cubic NiWMoAl [F4̄3m]
functional: DFT (PBEsol)
single-crystal elastic constant C44: 80.43 GPa
isotropically averaged Drude plasma energy: 4.277 eV
direction-averaged ρλ: 9.735 10⁻¹⁶ Ω m²
νH: 0.395
polycrystalline longitudinal elastic wave velocity vl: 5.188 km/s
polycrystalline transverse sound velocity: 2.164 km/s